alpha-cristobalite SiO2 (101) surface carrying 4.9 × 10¹⁴ single silanols/cm², band of the Mo-N stretch of N bonded to two C and Mo (one mode per cell) at the reacting site after the step O-H* + Mo(NtBu)2(NMe2)2 → O-Mo(NtBu)2(NMe2)* + HNMe2, lateral cell size 1.6 nm²
functional: GGA-PBEsol
remark: the product may have lower forms
mean length of the stretching bonds: 1.935 Å

indium gallium zinc oxide [P2/m, no. 10], Sn substitutional on Ga next to a vacancy on the Zn sublattice (SnGa–VZn), cation-ordered structure, total magnetic moment 1 μB for q = 0 and 0 μB for q = -1
functional: HSE
remark: one charge is never the lowest (negative U); the carrier changes its orbital on the way; such barriers missed their lab check, and real ones can be far lower
classical capture barrier from the configuration-coordinate curves (electron capture at charge 0): 0.21 eV
Marcus capture barrier (electron capture at charge 0): 0.37 eV
Marcus capture barrier (hole capture at charge -1): 0.00 eV

an N vacancy with added F near the interface of Si3N4 on Si(001), 0.3 Å into the amorphous Si3N4 from interface 1
functional: HISS
remark: one site in one model; shallow levels aren't counted; the defect moves or rebonds away from this site; includes a wider rearrangement of the stack; its depth differs with its charge
stable charge with the Fermi level at the VBM of Si: 2 e
stable charge with the Fermi level at the CBM of Si: 0.00 e

bare Ta(110) substrate, ordered monolayer of the carboxylic acid C12H24O3 (R-COOH → RCOO* + ½ H2, R = 11-hydroxyundecyl), packing density 4.35 molecules/nm², 1 per supercell
functional: rev-vdW-DF2
remark: this kind of calculation missed its lab check; such changes were mostly too negative; a carboxylate has bent over, and binds through its carbon too
change in work function on coating: -1.19 eV